Simulation summary

- α-quartz SiO2, Cu–B defect pair (Cu_{i}–B_{Si}), q = 0, point group C1: HSE06 at r2SCAN's lattice interatomic distance d_B–O from the defect B, averaged over 2 adjacent O atoms 1.423 angstrom